Calculated properties

Crystal	System	Method	Remark	Result
aqueous-phase process SiF$_2$(OH)(CH$_3$) + H$_3$PO$_4$ → CH$_4$ + SiF$_2$(OH)(OP(O)(OH)$_2$)	1 M undissociated species in pure water, implicit solvent only	ωB97M-V/SMD//B3LYP-D4	checked against only a few measurements	Gibbs free energy of reaction at 25 °C -66.2 kJ/mol; electronic energy of reaction -74.1 kJ/mol
reaction HF + SiF$_3$(CH$_2$CH$_2$SiH$_3$) → SiH$_3$(CH$_2$CH$_3$) + SiF$_4$ in aqueous solution	1 M undissociated species in pure water, implicit solvent only	DLPNO-CCSD(T)/CBS//B3LYP-D4 plus ωB97M-V/SMD solvation	checked against only a few measurements; the continuum hydrates HF too weakly	Gibbs free energy of reaction at 25 °C -110.4 kJ/mol
reaction Si(CH$_3$)$_3$(NHSiH$_3$) + H$_2$O$_2$ → Si(CH$_3$)$_3$(OOH) + SiH$_3$(NH$_2$) in aqueous solution	1 M undissociated species in pure water, implicit solvent only	DLPNO-CCSD(T)/CBS//B3LYP-D4 plus ωB97M-V/SMD solvation	checked against only a few measurements	Gibbs free energy of reaction at 25 °C -25.9 kJ/mol
reaction HF + In(OH)2(NHInCl2(H2O))(H2O) → In(OH)2(NH2)(H2O) + InFCl2(H2O) in water	undissociated molecules at 1 mol/L in pure water, no explicit solvent	LC-ωPBE-D3(BJ)/SMD//B3LYP-D4	checked against only a few measurements; the continuum hydrates HF too weakly	Gibbs free energy of reaction at 25 °C -24.2 kJ/mol
the aqueous reaction HF + SiF3(OGa(OH)2(H2O)) → SiF4 + Ga(OH)3(H2O)	undissociated molecules at 1 mol/L in pure water, no explicit solvent	LC-ωPBE-D3(BJ)/SMD//B3LYP-D4	checked against only a few measurements; the continuum hydrates HF too weakly	Gibbs free energy of reaction at 25 °C 13.4 kJ/mol
reaction HF + GeH(OH)(SiH$_3$)$_2$ → H$_2$O + GeHF(SiH$_3$)$_2$ in aqueous solution	1 M undissociated species in pure water, implicit solvent only	DLPNO-CCSD(T)/CBS//B3LYP-D4 plus ωB97M-V/SMD solvation	checked against only a few measurements; the continuum hydrates HF too weakly	Gibbs free energy of reaction at 25 °C -27.7 kJ/mol
reaction S(O)$_2$(OH)(OOH) + SiF(OH)$_2$(CH$_2$SiH$_3$) → H$_2$SO$_4$ + SiF(OH)$_2$(OCH$_2$SiH$_3$) in aqueous solution	1 M undissociated species in pure water, implicit solvent only	ωB97M-V/C-PCM//B3LYP-D4	checked against only a few measurements	Gibbs free energy of reaction at 25 °C -321.9 kJ/mol
H$_2$O + Ta(O)(OH)$_2$(NHTa(O)(OH)$_2$) → Ta(O)(OH)$_2$(NH$_2$) + Ta(O)(OH)$_3$ (in water)	1 M undissociated species in pure water, implicit solvent only	ωB97M-V/C-PCM//B3LYP-D4	checked against only a few measurements	Gibbs free energy of reaction at 25 °C -50.9 kJ/mol
reaction HCl + TiF$_3$(NH$_2$) → NH$_3$ + TiF$_3$Cl in aqueous solution	1 M undissociated species in pure water, implicit solvent only	LC-ωPBE-D3(BJ)/SMD//B3LYP-D4	checked against only a few measurements	Gibbs free energy of reaction at 25 °C -49.2 kJ/mol
step Si(OH)$_3$(N(CH$_3$)(SiH$_3$)) + H$_2$O → SiH$_3$(NHCH$_3$) + Si(OH)$_4$ in aqueous medium	1 M undissociated species in pure water, implicit solvent only	ωB97M-V/C-PCM//B3LYP-D4	checked against only a few measurements	Gibbs free energy of reaction at 25 °C -47.3 kJ/mol
reaction H$_2$O$_2$ + Si(OH)$_2$(OSiH$_3$)$_2$ → H$_2$O + Si(OH)(OOH)(OSiH$_3$)$_2$ in aqueous solution	1 M undissociated species in pure water, implicit solvent only	DLPNO-CCSD(T)/CBS//B3LYP-D4 plus ωB97M-V/SMD solvation	checked against only a few measurements	Gibbs free energy of reaction at 25 °C 24.0 kJ/mol
reaction of H$_2$O$_2$ with Si(OH)$_3$(Si(GeH$_3$)$_2$(SiH$_3$)) in water to give H$_2$O and Si(OH)$_3$(OSi(GeH$_3$)$_2$(SiH$_3$))	1 M undissociated species in pure water, implicit solvent only	LC-ωPBE-D3(BJ)/SMD//B3LYP-D4	checked against only a few measurements	Gibbs free energy of reaction at 25 °C -501.4 kJ/mol
reaction Br$_2$ + Zn(OH)(TeH)(H$_2$O)$_2$ → TeHBr + ZnBr(OH)(H$_2$O)$_2$ in aqueous solution	1 M undissociated species in pure water, implicit solvent only	ωB97M-V/SMD//B3LYP-D4	checked against only a few measurements	Gibbs free energy of reaction at 25 °C -168.8 kJ/mol; electronic energy of reaction -168.6 kJ/mol
reaction H$_2$O$_2$ + GeF$_3$(NH$_2$) → NH$_3$ + GeF$_3$(OOH) in aqueous solution	1 M undissociated species in pure water, implicit solvent only	LC-ωPBE-D3(BJ)/SMD//B3LYP-D4	checked against only a few measurements	Gibbs free energy of reaction at 25 °C 38.2 kJ/mol
reaction HF + Ge(OH)(SiH$_3$)$_3$ → H$_2$O + GeF(SiH$_3$)$_3$ in aqueous solution	1 M undissociated species in pure water, implicit solvent only	PBE0-D3(BJ)/SMD//B3LYP-D4	checked against only a few measurements; the continuum hydrates HF too weakly	Gibbs free energy of reaction at 25 °C -28.8 kJ/mol
aqueous reaction H3PO4 + Ga(OH)2(NHGaCl2(H2O))(H2O) → P(O)(OH)2(OGaCl2(H2O)) + Ga(OH)2(NH2)(H2O)	1 M undissociated species in pure water, implicit solvent only	LC-ωPBE-D3(BJ)/SMD//B3LYP-D4	checked against only a few measurements	Gibbs free energy of reaction at 25 °C -29.7 kJ/mol